First-principles data

Crystal  Symmetry  System  Method  E_vac − E_VBM [eV]
trigonal SrH2S2  P-3m1  nanosheet, 2L  BEEF-vdW  5.62
rhombohedral CsSrBr3  R3c  (11-20) surface plane, 16.7 Å thick film  HSEsol  7.42
ScInZnSe3  P21/m  (010) surface, 7.7 Å film  HSE06 hybrid DFT  5.21
hexagonal La2Ni2AsP  P-6m2  (11-20) surface plane, 4.1 Å thick film  GGA-PBEsol  3.39
monoclinic Ag2B2SSe3  C2  (100) surface plane, 9.0 Å thick film  HSE06 hybrid DFT  6.26
monoclinic Mg2HfO4  C2/m  (110) surface plane, 12.6 Å thick film  GGA-PBEsol  5.62
monoclinic YHSe2  P21/m  nanosheet, 2L  r2SCAN+rVV10  6.24
SnTeS4  -  Ta-on-Sn substitution in a sheet, 1 in every 12 substituted  GGA-PBEsol  5.44
cubic Sr2HgGe  Fm-3m  (110) surface plane, 5.5 Å thick film  HSE06 hybrid DFT  2.88
Hf3ZrTiSe10  -  nanosheet  vdW-DF-cx  5.70
tetragonal Cs2TeCl4Br2  I4/mmm  (100) surface plane, 3.8 Å thick film  v2-sregTM  6.31
tetragonal BeCd3S4  I-42m  (100) surface plane, 8.4 Å thick film  DFT-LDA  6.21